First-principles data

Task: estimate the HSE06 result for hydrogen interstitial in a-InGaZnO4 (sample #8, 168 atoms) (remark: a learned potential made the glass; not checked against measurements; the RPA puts such levels lower in energy).
Answer: transition level below conduction band (+1/-1, between each charge's most stable site, counting only the hydride at -1) -0.90 eV and transition level below conduction band (+1/-1, between each charge's most stable site) -0.65 eV